DFT results

RuO4* → RuO3* + O* on Ru(10-15) precovered with 8.9 O/nm², cell cross-section 1.35 nm^2 | rev-vdW-DF2 (remark: this method missed its lab check on clean surfaces' barriers; the layer rearranges into a higher form than its reference, and a lower one may exist; the barrier may be too high, as the path starts above the reactants' lowest state; the search may have missed a lower arrangement of the layer; the saddle is mainly another motion than the bond's breaking) | transition-state energy relative to the adsorbed reactant 0.62 eV
reaction Pt(MeCp)* → Pt* + (MeCp)* on Si-terminated PtSi(011) (axes b < a < c) | RPBE//rev-vdW-DF2 (remark: the saddle is mainly another motion than the bond's breaking) | transition-state energy relative to the adsorbed reactant 0.74 eV
dissociation of adsorbed SiBr2I2 into SiBrI2* and Br* on Si-terminated TaSi2(10-12) | RPBE//rev-vdW-DF2 (remark: the path may rise further; only an estimate, as no saddle converged; further bonds break past the saddle; the reactant is unbound in this method, so this means little) | transition-state energy relative to the adsorbed reactant 0.26 eV
the reaction Si3H8* → SiH3SiH2* + SiH3* on Si-terminated CoSi2(111) precovered with 16.1 Si per nm², 1.12 nm² cell | RPBE//rev-vdW-DF2 (remark: the reactant is unbound in this method, so this means little) | transition-state energy relative to the adsorbed reactant 1.15 eV
elementary step Ta(NH3)Cl3* → Ta(HCl)(NH2)Cl2* on the N termination of ε-TaN(10-11) | r2SCAN+rVV10//rev-vdW-DF2 (remark: the same calculation in rev-vdW-DF2 missed its lab check) | transition-state energy relative to the adsorbed reactant 2.31 eV
Al(N(CH3)2)(Me-amd)* → Al(Me-amd)* + N(CH3)2* on the Al/Co-terminated CoAl(110) surface, Me-amd: N,N'-dimethylacetamidinate | optB88-vdW//rev-vdW-DF2 (remark: the same calculation in rev-vdW-DF2 missed its lab check) | transition-state energy relative to the adsorbed reactant 0.80 eV
SiH2F2* → SiHF2* + H* on the Si-terminated C54-TiSi2(111) surface | RPBE//rev-vdW-DF2 (remark: the path may rise further; only an estimate, as no saddle converged; the reactant is unbound in this method, so this means little) | transition-state energy relative to the adsorbed reactant 0.05 eV
reaction HCl* → Cl* + H* on Si-terminated ZrSi2(021) (axes c < a < b) | optB88-vdW//rev-vdW-DF2 (remark: the same calculation in rev-vdW-DF2 missed its lab check; the saddle is mainly another motion than the bond's breaking) | transition-state energy relative to the adsorbed reactant 0.04 eV | transition-state level on the energy profile, with the gas-phase reactant as zero -0.20 eV
scission of surface-bound CH2CCCHCHCHCO into surface-bound CH2CCCHCHCH and CO on Rh(211) | RPBE//rev-vdW-DF2 | transition-state energy relative to the adsorbed reactant 0.61 eV
reaction Mo((CH3)3CN)2(N(CH3)2)2* → Mo((CH3)3CN)(N(CH3)2)2* + (CH3)3CN* on Mo(110) precovered with 3.4 N(CH3)2 per nm², cell cross-section 1.75 nm^2 | r2SCAN+rVV10//rev-vdW-DF2 (remark: the same calculation in rev-vdW-DF2 missed its lab check on clean surfaces' barriers) | transition-state energy relative to the adsorbed reactant 0.62 eV | transition-state level on the energy profile, with the gas-phase reactant as zero -0.07 eV
the reaction Si3H8* → SiH3SiH2* + SiH3* on Si-terminated NiSi2(111) | RPBE//rev-vdW-DF2 (remark: the reactant is unbound in this method, so this means little) | transition-state energy relative to the adsorbed reactant 1.05 eV
the reaction Si2* → 2 Si* on Al/Rh-terminated RhAl(110) | optB88-vdW//rev-vdW-DF2 (remark: the same calculation in rev-vdW-DF2 missed its lab check; an adsorbate's atoms are at most weakly bonded to each other) | transition-state energy relative to the adsorbed reactant 0.05 eV